According to r²SCAN+rVV10, Mo₂Pb₉S₄ [No. 164] has a ρ of 9.59 g cm⁻³, a cohesive energy of 3.81 eV per atom and a density of states at the Fermi energy of 0.343 per eV per atom.
At the HSE06 level, RbTl2BrCl2 [P4/mmm] shows a computed band-gap energy of 3.64 eV.
According to PBEsol, Li₄Ni₅Al₉ [No. 164] has a formation energy per atom of -0.50 eV per atom.
According to r²SCAN, for the best-conducting or the mean polarisation, half-Heusler VNiSb has an energy of the first plasmon for the polarisation of highest conductivity or averaged over polarisations of 16.26 eV.
According to r²SCAN, from the optical spectrum, MgPd₂Sn [No. 194] has a free-carrier plasma energy of 6.95 eV.
According to isotropic Eliashberg theory in PBEsol, BeSb₂ [No. 164] has a superconducting critical temperature Tc from the isotropic Eliashberg equations of 0.0 K.
According to r2SCAN, Ti₃B₄C [No. 166] has a ρph(300 K) along the most conductive axis of 6.52 μΩ cm, an electrical resistivity anisotropy ratio (max/min) of 1.09, a phonon contribution to the resistivity at 77 K (Ziman formula, r2SCAN meta-GGA) of 0.17 μΩ cm, a r2SCAN phonon-limited TCR at room temperature of 0.556 % per K, a Drude mean free time of electrons at room temperature from the r2SCAN functional of 52.8 fs and a r2SCAN plasma frequency of 3.72 eV.
According to r²SCAN+rVV10, from the optical spectrum, Na₅Bi₄ [No. 71] has a free-carrier plasma energy of 5.40 eV.
At the r2SCAN level, Ti₂Al [No. 139] shows a computed band-gap energy of 0.00 eV.
At the a switching path (energies and Berry phases in r²SCAN) level, orthorhombic CdP₂ shows an ideal switching field of 64.2 MV/cm.
According to r²SCAN+rVV10, BaThTe₄ [No. 63] has a ρ of 6.58 g cm⁻³, a ΔE vs. competing phases of 45 meV per atom, a cohesive energy of 4.53 eV per atom and a density of states at the Fermi energy of 0.12 per eV per atom.
At the phonons alone in r²SCAN, at 300 K level, LiLu₂Al [No. 225] shows a mean free path of conduction electrons at room temperature with the r2SCAN meta-GGA of 9.6 nm.
According to HSE06, Ga₂Al(AsO₄)₃ [No. 5] has a computed band-gap energy of 5.96 eV.
At the r2SCAN level, LiRhF₄ [No. 13] shows a ρ of 4.73 g cm⁻³, a ΔE vs. competing phases of 34 meV per atom and a cohesive energy of 4.01 eV per atom.
According to PET-OMat, harmonic (on a structure that the potential relaxed and DFT didn't), NiH [P42/mmc] (element: H) has a minimum optical mode frequency at Γ from a machine-learning force field (MLFF, imaginary modes negative) of 102 cm^-1, a highest Γ-point phonon frequency without LO-TO splitting (machine-learning potential) of 1527 cm^-1, a MLIP-predicted frequency of the softest cell-doubling mode (negative for an unstable mode) of 58 cm^-1, a largest imaginary phonon frequency from a machine-learning potential (given as negative, 0 if none) of 0 cm^-1, a MLIP maximum phonon frequency of 1527 cm^-1 and an average phonon frequency from a machine-learning interatomic potential of 669 cm^-1.
At the r2SCAN level, Rb₂NiH₄ [No. 139] shows a ρ of 2.80 g cm⁻³, a ΔE vs. competing phases of 4 meV per atom and a cohesive energy of 2.45 eV per atom.